Within r²SCAN, potassium incorporated on the strontium sublattice (KSr) in cubic Sr2CoTaO6 (Fm-3m) (1-in-8 replacement) (remark: doubtful: the cells may be in different spin or electronic states, so their differences needn't come from the stated change) is found to have a lattice constant a of 7.900 Å, an average bond length at the dopant site (12 nearest neighbors) of 2.848 Å and a volume change per atom of 5.279 %. Within rev-vdW-DF2, a (110)-oriented slab of Ba3Pd2Ge4 (around 8 Å in thickness, indices relative to the ordered structure's axes, outermost Pd exchanged for Pt) is found to have a work function Φ of 3.36 eV. Within r²SCAN, a neutral W-on-Mo antisite in W3Mo (P4/mmm) (32-atom cell) is found to have an average outward displacement of the defect's nearest neighbors of 0.003 Å and a largest atomic shift in the host crystal of 0.003 Å. a tetragonal Mg2Sc2Zr(001) slab (I4/mmm) (11.0 Å thick film) was studied in r²SCAN, where its average DOS within approximately ±0.2 eV of the Fermi level equals 0.940 states/eV per atom. Sn substituting for Si in LaPd2Al4Si (P4/nmm) (1 in 4) was studied in OFR2 (remark: doubtful: it includes the strain energy of another functional's geometry), where its ΔE_sub equals 0.44 eV. triclinic Mo3ScCo8 (P1) (pair in the close arrangement) was studied in GGA-PBEsol, where its average DOS within approximately ±0.4 eV of the Fermi level equals 1.064 states/eV per atom, its spin polarization near the Fermi level equals 0.01 %, its total magnetization of the cell equals 0.962 μB and its largest atomic spin magnetic moment equals 0.156 μB. Within r²SCAN, Pb substituting for Si in CaIrAl4Si2 (P4/mmm) (1 in 8) is found to have an average DOS within approximately ±0.4 eV of the Fermi level of 0.206 states/eV per atom. hexagonal YCuPb (P6_3mc) was studied in HSE03, where its calculated band gap equals 0.00 eV. trigonal Sc3Pd2Cu (P-3m1) was studied in MACE-MPA-0 (machine-learned potential), where its formation enthalpy equals -0.69 eV atom⁻¹. Within PBE0, ZnCd3Si4As8 (C2) is found to have a calculated band gap of 2.09 eV. Iron incorporated on the cobalt sublattice (FeCo) in cubic RhCoAl2 (Fm-3m) (1-in-8 replacement) was studied in HISS, where its average DOS within approximately ±0.4 eV of the Fermi level equals 0.137 states/eV per atom. Within DFT-LDA, S substituting for N in CsCdN3O6 (R3) (8.33% S) is found to have a total magnetization of the cell of 1 μB and a largest atomic spin magnetic moment of 0.438 μB.